Calculated properties

Formula; Case; Theory; Te–O separation [Å]
gaseous Te(OH); name: hydroxotellurium; ωB97X-D3(BJ); 1.949